At the r2SCAN+D4 level, ordered GaTe0.25Se0.5S0.25 (P3m1) shows a heat of formation of -0.61 eV per atom.
At the r2SCAN level, LaMn2Ge2 (I4/mmm) (spin-polarized, FM) (remark: doubtful: it includes the strain energy of another functional's geometry) shows a heat of formation of -0.49 eV per atom.
According to PBE, PbZnS2 (R-3m) has a heat of formation of -0.47 eV per atom.
At the rSCAN level, Mg3P (Pm-3m) shows a heat of formation of -0.15 eV per atom.
At the LDA level, SnH4 (Cmcm) shows a heat of formation of 0.07 eV per atom.
At the PBE+U level, Gd4Ir7Ga6 (Im-3m) shows a heat of formation of -0.70 eV per atom.
According to r2SCAN, Mg5Au (R32) has a heat of formation of -0.21 eV per atom.
At the SevenNet-l3i5 (machine-learned potential) level, WPI (P-6m2) (remark: doubtful: it includes the strain energy of another functional's geometry) shows a heat of formation of 0.19 eV per atom.
According to MACE-MPA-0 (machine-learned potential), HfOS (P2_13) has a heat of formation of -2.66 eV per atom.
At the SCAN level, HfGe3O8 (P2) (remark: doubtful: it includes the strain energy of another functional's geometry) shows a heat of formation of -2.31 eV per atom.
According to r2SCAN, Pb3SeTe2 (C2/m) has a heat of formation of -0.56 eV per atom.
According to PBE+U, Ca2CoTaO6 (P21/m) has a heat of formation of -2.93 eV per atom.
At the PBE level, ordered InP0.25As0.5Sb0.25 (Cm) shows a heat of formation of -0.20 eV per atom.
At the LDA level, ordered NbS1.5Se0.5 (P-6m2) (P3m1-ordered, unlike-pair fraction 15%) (remark: doubtful: it includes the strain energy of another functional's geometry) shows a heat of formation of -1.15 eV per atom.
At the PBEsol level, Ta5NbN6 (Cm) (remark: doubtful: it includes the strain energy of another functional's geometry) shows a heat of formation of -1.36 eV per atom.
According to PW91, Sc5Sn3 (P63/mcm) has a heat of formation of -0.69 eV per atom.
At the LDA level, TaNbBi2 (Imm2) shows a heat of formation of 0.44 eV per atom.
At the LDA level, FeSeO4 (Cmcm) (remark: not the ground state; doubtful: it includes the strain energy of another functional's geometry) shows a heat of formation of -1.20 eV per atom.
At the TPSS level, Ti4Si3Ge (P2/m) (remark: doubtful: it includes the strain energy of another functional's geometry) shows a heat of formation of -0.57 eV per atom.
At the PBE level, Tb2Mn3Zn9 (Cmcm) shows a heat of formation of -0.12 eV per atom.
At the PBEsol level, ordered Cs0.5Rb0.5PbCl3 (P4/mmm) shows a heat of formation of -1.50 eV per atom.
According to r2SCAN+rVV10, AlBN2 (P-6m2) (remark: doubtful: it includes the strain energy of another functional's geometry) has a heat of formation of -0.60 eV per atom.
According to PBE, RuAl2B6 (R-3m) has a heat of formation of -0.01 eV per atom.
According to r2SCAN, HfGeSi2O8 (C2) has a heat of formation of -2.83 eV per atom.
According to PBE, ordered Hf0.5Ti0.5NbN2 (P2/m) has a heat of formation of -1.39 eV per atom.
At the PBEsol level, InGa5Al2P8 (Cm) shows a heat of formation of -0.40 eV per atom.
At the PBE level, CdAl2O4 (R3m) (remark: doubtful: it includes the strain energy of another functional's geometry) shows a heat of formation of -2.33 eV per atom. Experiment gives CdAl2O4 (phase not stated) a formation enthalpy of -458.8 kcal/mol (298 K).
According to PBEsol, Pb2GeSn (P3m1) has a heat of formation of 0.29 eV per atom.
At the MACE-MPA-0 (machine-learned potential) level, ordered Ga0.25Al0.75Sb (Pmm2) (remark: doubtful: it relaxed to a cell whose proportions differ from the given one's by over 8%) shows a heat of formation of 0.03 eV per atom.
At the PBEsol level, Y2ScAlO6 (I4/m) shows a heat of formation of -3.45 eV per atom.
At the PBEsol level, CrFeRh4Ge2 (R-3m) shows a heat of formation of -0.27 eV per atom.
At the LDA level, Pb2Ga2S5 (P-3m1) shows a heat of formation of -0.58 eV per atom.